## silane (space group C2/c)
r²SCAN0 results
remark: doubtful: the result may owe much to the strain of another method's geometry
R at 589 nm: 4.396 %
589 nm refractive index: 1.531
193 nm refractive index: 1.706

## CdCoOS (space group P4/nmm)
HSE06 results
net spin moment: 0.71 Bohr magnetons per atom

## Pb4S3Te (space group Cmmm)
PET-MAD-S 1.6 (machine-learned potential) results
formation energy per atom: -0.62 eV/atom

## B₅AlP₅As (space group P3m1), +1.5% uniaxial strain along [11-20]
r²SCAN results
density of states within about 0.4 eV of the Fermi energy: 0.052 states/eV per atom
elastic strain energy: 2.637 meV atom⁻¹
longitudinal stress in uniaxial tension (+) or compression (−): 4.346 GPa

## Sr₂MgI₆ (space group C2/m)
LDA results
electron band mass: 0.34 m₀

## Nb₂MoPt (space group P4/mmm)
PET-MAD-S 1.6 (machine-learned potential) results
formation energy per atom: -0.38 eV/atom

## HfTa₃SiC₂ (space group Cmcm)
HSE03 results
density of states within about 0.4 eV of the Fermi energy: 0.315 states/eV per atom

## Hf₂Ge (space group I4/mcm), +1.5% uniaxial strain along [001]
HSE06 results
volume per atom: 19.5 A^3/atom